At the r2SCAN level, SrAl2ThO6 [P4/nbm] shows a magnetic moment per atom of 0.00 μB per atom.
According to r2SCAN+rVV10, In3BiS6 [C2/m] has a magnetic moment per atom of 0.00 μB per atom.
According to HSE06, ZnBa2TeO6 [Fm-3m] has a magnetic moment per atom of 0.00 μB per atom.
At the r2SCAN level, ZnKP [P63/mmc] shows a magnetic moment per atom of 0.00 μB per atom.
At the r2SCAN level, Bi3YO6 [Ia-3] shows a magnetic moment per atom of 0.00 μB per atom.
At the r2SCAN level, HfCu2As2 [P-3m1] shows a magnetic moment per atom of 0.00 μB per atom.
At the r2SCAN+rVV10 level, barium diselenide (BaSe2) [C2/c] shows a magnetic moment per atom of 0.00 μB per atom.
According to HSE06, RaTe3O9 [P21/m] has a magnetic moment per atom of 0.00 μB per atom.
According to r2SCAN, Al3WSc2 [P4/mmm] (remark: the magnetic order is undecided) has a magnetic moment per atom of 0.05 μB per atom.
At the B3LYP level, Sn5Hf18PdO48 [C2] shows a magnetic moment per atom of 0.00 μB per atom.
According to r2SCAN, P3N3F6 [Pnma] has a magnetic moment per atom of 0.00 μB per atom.
At the r2SCAN level, Zr3Ti3BSb2 [P-62m] shows a magnetic moment per atom of 0.00 μB per atom.
At the r2SCAN+rVV10 level, Hg3Y2Na2 [P4/mmm] shows a magnetic moment per atom of 0.00 μB per atom.
At the HSE06 level, SnGaCuS4 [I-4] shows a magnetic moment per atom of 0.00 μB per atom.
At the r2SCAN level, Lu4Te5 [P-1] shows a magnetic moment per atom of 0.00 μB per atom.
At the r2SCAN+rVV10 level, Ti4GaGe2SbO16 [Pmma] shows a magnetic moment per atom of 0.00 μB per atom.
At the r2SCAN level, NiLa2Si [Pmmn] shows a magnetic moment per atom of 0.00 μB per atom.
At the r2SCAN+U level, Bi4Fe8O19 [P2/m] shows a magnetic moment per atom of 0.00 μB per atom.
At the r2SCAN+rVV10 level, RuSnTe [P21/c] shows a magnetic moment per atom of 0.00 μB per atom.
According to r2SCAN+rVV10, AgS [R-3m] has a magnetic moment per atom of 0.00 μB per atom.
According to r2SCAN+U, zinc metavanadate (ZnV2O6) [C2/c] has a magnetic moment per atom of 0.00 μB per atom.
At the r2SCAN level, ditellurium pentoxide (Te2O5) [P21] shows a magnetic moment per atom of 0.00 μB per atom.
At the r2SCAN+U level, α-caesium molybdate shows a magnetic moment per atom of 0.00 μB per atom.
According to HSE06, W9TeO30 [P21/m] has a magnetic moment per atom of 0.00 μB per atom.